{"formula": "Zn4S3Te", "sg": "Cm", "xc": "PET-MAD-S 1.6 (machine-learned potential)", "arithmetic mean of the Voigt and Reuss shear moduli [GPa]": 30.20, "VRH Young's modulus [GPa]": 78.55, "Hill-averaged Poisson ratio": 0.300, "polycrystalline longitudinal elastic wave velocity v_l [km/s]": 4.778, "S-wave velocity of the polycrystalline material [km/s]": 2.553, "θ_D from elastic constants [K]": 304.2}
{"formula": "Y2CoZnC", "sg": "P4/mmm", "xc": "PET-OMat-S (machine-learned potential)", "arithmetic mean of the Voigt and Reuss shear moduli [GPa]": 55.29, "VRH Young's modulus [GPa]": 140.4, "elastic constant C11 [GPa]": 201.7, "elastic constant C12 [GPa]": 25.58, "elastic constant C13 [GPa]": 42.89, "elastic constant C33 [GPa]": 311.1}
{"formula": "CsGeSbBr6", "sg": "P312", "xc": "DFT (PBEsol)", "arithmetic mean of the Voigt and Reuss shear moduli [GPa]": 3.66, "VRH Young's modulus [GPa]": 9.97, "elastic constant C11 [GPa]": 20.34, "elastic constant C12 [GPa]": 12.60, "elastic constant C13 [GPa]": 9.24}
{"formula": "TiZrTa2N4", "sg": "Pmm2", "xc": "MACE-MPA-0 (machine-learned potential)", "arithmetic mean of the Voigt and Reuss shear moduli [GPa]": 161.2, "VRH Young's modulus [GPa]": 406.8, "Hill-averaged Poisson ratio": 0.262, "polycrystalline longitudinal elastic wave velocity v_l [km/s]": 6.804, "S-wave velocity of the polycrystalline material [km/s]": 3.865, "θ_D from elastic constants [K]": 580.2}
{"formula": "chalcopyrite MgSnAs2", "xc": "DFT (PBEsol)", "arithmetic mean of the Voigt and Reuss shear moduli [GPa]": 21.47, "VRH Young's modulus [GPa]": 56.53, "elastic constant C11 [GPa]": 69.70, "elastic constant C12 [GPa]": 41.63, "elastic constant C13 [GPa]": 42.63}
{"formula": "GaAlNP", "sg": "Pmc2_1", "xc": "PET-MAD-S 1.6 (machine-learned potential)", "arithmetic mean of the Voigt and Reuss shear moduli [GPa]": 72.73, "VRH Young's modulus [GPa]": 182.9, "Hill-averaged Poisson ratio": 0.258, "Vickers hardness H_V from an empirical formula [GPa]": 10.98, "polycrystalline longitudinal elastic wave velocity v_l [km/s]": 7.553, "S-wave velocity of the polycrystalline material [km/s]": 4.316}
{"formula": "Sr4AgAu3P2Sb2", "sg": "Imm2", "xc": "PET-OMAD-S (machine-learned potential)", "arithmetic mean of the Voigt and Reuss shear moduli [GPa]": 33.60, "VRH Young's modulus [GPa]": 84.51, "frequency of the highest optical mode at Γ in the computed cell [cm⁻¹]": 244.8, "mixing energy relative to Sr2Ag2PSb and Sr2Au2PSb in the P-6m2 structure [meV atom⁻¹]": 2.130, "Hill-averaged Poisson ratio": 0.258, "polycrystalline longitudinal elastic wave velocity v_l [km/s]": 3.708}
{"formula": "chalcopyrite CuBSe2", "sg": "I-42d", "xc": "DFT (PBEsol)", "arithmetic mean of the Voigt and Reuss shear moduli [GPa]": 52.43, "VRH Young's modulus [GPa]": 134.1, "elastic constant C11 [GPa]": 152.1, "elastic constant C12 [GPa]": 76.92, "elastic constant C13 [GPa]": 77.88}
{"formula": "Mg3PtPd2", "sg": "P4/mmm", "xc": "MACE-MPA-0 (machine-learned potential)", "remark": "doubtful: it relaxed to a cell whose proportions differ from the given one's by over 8%", "arithmetic mean of the Voigt and Reuss shear moduli [GPa]": 29.78, "VRH Young's modulus [GPa]": 80.94, "elastic constant C11 [GPa]": 106.7, "elastic constant C12 [GPa]": 90.28, "elastic constant C13 [GPa]": 89.04, "elastic constant C33 [GPa]": 109.6}
{"formula": "NaSr2TlCl6", "sg": "R3", "xc": "DFT (PBEsol)", "arithmetic mean of the Voigt and Reuss shear moduli [GPa]": 6.98, "VRH Young's modulus [GPa]": 19.04, "elastic constant C11 [GPa]": 33.86, "elastic constant C12 [GPa]": 21.35, "elastic constant C13 [GPa]": 18.84}
{"formula": "ScTaN2O", "sg": "Ima2", "xc": "MACE-MPA-0 (machine-learned potential)", "remark": "doubtful", "arithmetic mean of the Voigt and Reuss shear moduli [GPa]": 111.3, "VRH Young's modulus [GPa]": 286.6, "Hill-averaged Poisson ratio": 0.288, "polycrystalline longitudinal elastic wave velocity v_l [km/s]": 7.035, "S-wave velocity of the polycrystalline material [km/s]": 3.841, "θ_D from elastic constants [K]": 558.9}
{"formula": "CsGeO6I", "sg": "P312", "xc": "SevenNet-0 (machine-learned potential)", "arithmetic mean of the Voigt and Reuss shear moduli [GPa]": 20.16, "VRH Young's modulus [GPa]": 51.95, "elastic constant C11 [GPa]": 129.4, "elastic constant C12 [GPa]": 57.62, "elastic constant C13 [GPa]": 12.77, "elastic constant C33 [GPa]": 35.66}